Ba<sub>4</sub>Se<sub>2</sub>STe (Pmmm) was studied in DFT-PBEsol, where its polycrystalline longitudinal sound velocity equals 3.691 km s⁻¹, its shear sound speed (polycrystalline) equals 2.094 km s⁻¹ and its elastic Debye temperature θ<sub>D</sub> equals 210.1 K.

Within DFT-PBEsol, TaTi2MoP4 (Pmm2) is found to have a polycrystalline longitudinal sound velocity of 6.833 km s⁻¹, a shear sound speed (polycrystalline) of 3.964 km s⁻¹ and an elastic Debye temperature θ<sub>D</sub> of 532.3 K.